Simulation summary

We ran RPBE//r²SCAN+rVV10 on the removal of one surface atom as SiBr4(g) on β-Si3N4(0001) (6.0 OH/nm², 6.0 NH/nm²) after Br substitution of 6.0 OH/nm² (1.50 nm² cell) (remark: not checked against measurements; an upper bound; the starting surface has a lower form) and found that its removal energy (at the easiest site found, with any ligands taken from the surface) is 5.08 eV.